Formula  Space group  Theory  V/N [A^3/atom]
ScHf2Pd2  P4/mbm  r²SCAN  19.4
Zr-Ru-Ir-Ga compound Zr3RuIr2Ga3  P-62m  r²SCAN  16.9
Ca3WN3 (calcium tungsten nitride)  Cmcm  r²SCAN  16.5
Sc4PS3  Pm-3m  r²SCAN  17.9
Ba6Bi2NSb  P2_1/c  r2SCAN+rVV10  40.9
tungsten(III) chloride  P1  r2SCAN+U+rVV10  23.2
BaAg4As3 (barium silver arsenide)  P4/mmm  r²SCAN  22.2
Sc-Ru-Ir compound Sc2RuIr  Fm-3m  r²SCAN  16.4
Ti6Mn5Ir  Immm  r²SCAN  13.7
PbTiSiO5  C2/c  r²SCAN  12.4
BaCaInN (barium calcium indium nitride)  Cmcm  r2SCAN+rVV10  26.5
C10H28ClN5O11S  C2  r2SCAN+rVV10  8.4